Simulation summary

r2SCAN+rVV10 predicts that Ag2 As3 Cu1 Sr3 (No. 155) (ε_biax = -2% in the (10-10) plane) has a volume per atom of 23.3 Å³ per atom. PET-OMat-S (machine-learned potential) gives Cd1 Pd5 (No. 65) a volume per atom of 16.0 Å³ per atom. PET-OMat-S (machine-learned potential) gives Mg3 S4 Sn1 (No. 123) (remark: without LO-TO splitting) a highest Γ-point phonon frequency of 300 cm^-1. r2SCAN predicts that K2 S4 Sn1 Th1 (No. 10) has a lowest q = 0 optical phonon frequency ν_opt (minus sign if imaginary) of 20.73 cm^-1, a relative permittivity ε_r (electronic contribution, averaged over directions) of 5.447 and an isotropically averaged refractive index n(λ → ∞) of 2.334. r2SCAN+SOC predicts that O4 Sc2 Sr1 (No. 40) (ε_biax = +0.5% in the (010) plane) has a volume per atom of 17.1 Å³ per atom. r2SCAN gives Cu1 Ni4 Sc1 (No. 216) (remark: without LO-TO splitting) a highest Γ-point phonon frequency of 395 cm^-1. rVV10 gives H2 Hf1 Se1 (No. 166) (ε_biax = -2% in the (0001) plane) a volume per atom of 12.7 Å³ per atom. MS1 predicts that CaZn4 (I4/mmm) has an E_form of -0.22 eV atom⁻¹.